Simulation summary

- IrLu4La2Te2 (space group Amm2, #38): PBEsol mean bond length at the Lu site for 2-fold coordination 3.035 Å